Computed values

LiFeSi2O6 (C2/c), Mn substituting for Fe, 1 in 4 by PBEsol (remark: not the ground state) => substitution energy -1.0 eV